| Compound | Case | Functional | Electron affinity (EA) [eV] |
|---|---|---|---|
| InTe | free-standing 2D crystal | LDA | 3.82 |
| GaSe | sheet | HSE06@PBE | 3.49 |
| PbCl2 | free-standing 2D crystal | PBE0@PBE | 3.57 |
| CdCl2 | free-standing 2D crystal | PBEsol | 3.76 |